According to r2SCAN+rVV10, tetragonal (P42/nmc) ZrO2 with Si on 3.12% of the cation sites and Sn on 3.12% of the cation sites (stress-free, one quasi-random Zr30SiSnO64 cell) has a mass density ρ of 6.045 g cm⁻³ and an ω_eff of the polar phonons of 218 1/cm. At the r2SCAN+rVV10 level, Zn- and Mo-codoped o-ZrO2 (Pca2₁), Zn at 6.25% and Mo at 6.25% of the cation sublattice (zero stress, one Zr28Zn2Mo2O64 special quasirandom structure (SQS)) shows a mass density ρ of 6.021 g cm⁻³ and an ω_eff of the polar phonons of 290 1/cm. At the GGA-PBEsol level, amorphous Ru36Mo24N40 (melt-quenched) (remark: some light atoms bonded to each other; not fully relaxed; a learned potential made the glass) shows a dens. of 9.02 g cm⁻³. At the r2SCAN+rVV10 level, monoclinic (P21/c) ZrO2 with Nd on 6.25% of the cation sites and compensating vacancies on 1.56% of the O sites (clamped to the polar phase's (001) plane at -2% biaxial strain, in its own lowest orientation, one quasi-random Zr30Nd2O63 cell) shows a mass density ρ of 6.082 g cm⁻³ and an ω_eff of the polar phonons of 354 1/cm. At the GGA-PBEsol level, randomly distributed C_Si substitutional defects in ZrSi2 [Cmcm, No. 63] (5.9 defects per 100 lattice sites, i.e. 9% of the Si sublattice) shows a ρ_calc of 5.03 g cm⁻³ and a volume change relative to the perfect crystal with the same number of lattice sites (uncertainty at least 0.5 percentage points) of -2.4 %. At the GGA-PBEsol level, randomly distributed Re_W substitutional defects in W [Im-3m, No. 229] (N_defects/N_sites = 6.0/100) shows a ρ_calc of 19.7 g cm⁻³ and a volume change relative to the perfect crystal with the same number of lattice sites (uncertainty at least 0.5 percentage points) of -0.4 %. At the r2SCAN+rVV10 level, Hf0.25Zr0.75O2:La (6.25 cat%) in the monoclinic P21/c phase with compensating V_O on 1.56% of sites (zero stress, one Zr23Hf7La2O63 special quasirandom structure (SQS)) shows a mass density ρ of 6.804 g cm⁻³ and an ω_eff of the polar phonons of 333 1/cm. At the rev-vdW-DF2 level, solid Lu(C9H15O2)3(bipy) (C9H15O2 has SMILES CC(C)C(=O)C=C([O-])C(C)C) (molecular crystal, sp. gr. P-1, Z(primitive) = 4, assumed isotypic with the Er analogue) shows a ρ_calc of 1.430 g cm⁻³. At the rev-vdW-DF2 level, solid Fe(C5H4Cl)(C5H5) (C5H4Cl has SMILES Clc1cc[cH-]c1) (disordered molecular crystal modeled as ordered, space group P21/c, 8 formula units in the primitive cell) shows a ρ_calc of 1.725 g cm⁻³ and a unique-axis lattice constant of 11.227 Å. At the GGA-PBEsol level, randomly distributed Ge_Al substitutional defects in Al [Fm-3m, No. 225] (N_defects/N_sites = 5.8/100) shows a ρ_calc of 3.02 g cm⁻³ and a volume change relative to the perfect crystal with the same number of lattice sites (uncertainty at least 0.5 percentage points) of 0.6 %. At the GGA-PBEsol level, randomly distributed Zn_Ru substitutional defects in RuAl [Pm-3m, No. 221] (2.8 defects per 100 lattice sites, i.e. 6% of the Ru sublattice) shows a ρ_calc of 7.89 g cm⁻³ and a volume change relative to the perfect crystal with the same number of lattice sites (uncertainty at least 0.5 percentage points) of 0.5 %. At the r2SCAN+rVV10 level, tetragonal (P42/nmc) HfO2 with K on 6.25% of the cation sites and compensating vacancies on 4.69% of the O sites (stress-free, one quasi-random Hf30K2O61 cell) (remark: the tetragonal cell is distorted, and is tetragonal only on average) shows a mass density ρ of 9.959 g cm⁻³.